Calculated properties

## trigonal CsTlTiF6 (cesium thallium titanium fluoride) [#149]
r²SCAN results
remark: doubtful: two programs disagree under PBEsol
birefringence Δn (n_e − n_o): -0.103

## tetragonal Cd2SnSiP4 [#82]
r²SCAN results
m_h* (harmonic average over directions): 0.318 m₀

## monoclinic intermetallic Pt2AgAu [#10]
SevenNet-0 (machine-learned potential) results
cell volume per atom: 16.6 Å3/atom

## OF2 [I41/amd], at 0.5 GPa
PBEsol+D3 results
cell volume per atom: 13.8 Å3/atom

## Cd2Hg2STe3 [Pmm2]
Stillinger-Weber (force field) results
bulk modulus: 47 GPa

## rhombohedral InGa2B2As5 [#160]
HSE06 results
remark: doubtful: the gap is so narrow that the bands may be inverted
m_h* (harmonic average over directions): 0.143 m₀

## Cd3ZnTe4 [P3m1]
HISS results
calculated lowest direct band-gap energy E_dir: 1.951 eV
m_h* (harmonic average over directions): 0.292 m₀
G_VRH: 17.31 GPa
E_VRH: 45.93 GPa
elastic modulus C11: 67.15 GPa
elastic modulus C12: 33.86 GPa

## rhombohedral intermetallic LaNi2Ga [#166]
GGA-PBEsol results
bulk modulus: 93 GPa

## FeRhCo4 [Amm2]
vdW-DF-C09 results
calculated band gap: 0.00 eV

## orthorhombic WAlS4 (tungsten aluminum sulfide) [#65]
HSE06 results
electronic density of states near the Fermi level (within about 0.4 eV): 0.408 states/eV per atom

## orthorhombic GaBNP [#26], under uniaxial strain of -3.6% in the [100] direction
evGW0@r2SCAN results
calculated lowest direct band-gap energy E_dir: 1.540 eV

## tetragonal intermetallic Pt2Fe5Pd [#139]
PBEsol+DMFT results
calculated band gap: 0.00 eV

## orthorhombic intermetallic La2TaNb3Ir4 [#21]
optB86b-vdW results
electronic density of states near the Fermi level (within about 0.2 eV): 0.652 states/eV per atom

## A15 V3Sn [Pm-3n], -0.5% uniaxial strain along [110]
PBEsol+SOC results
electronic density of states near the Fermi level (within about 0.2 eV): 1.636 states/eV per atom

## orthorhombic Cu2CdGeS2Se2 [#42]
evGW@r2SCAN results
calculated band gap: 0.70 eV

## orthorhombic YScO3 (yttrium scandium oxide) [#74], at p = 15 GPa
r2SCAN+D3(BJ)-ATM results
remark: without LO-TO splitting
highest optical phonon frequency at Γ: 791 1/cm